DFT results

Crystal & Symmetry & Theory & C$_{33}$ [GPa] & C$_{44}$ [GPa] & Poisson's ratio (Voigt–Reuss–Hill average) & v$_L$ (polycrystal) [km/s] & v$_t$ (polycrystal) [km/s] & Debye temperature (elastic) [K] \\
\hline
Cd$_3$S$_2$Se & P-3m1 & r2SCAN meta-GGA & 124.7 & 38.04 & 0.296 & 4.496 & 2.419 & 290.7 \\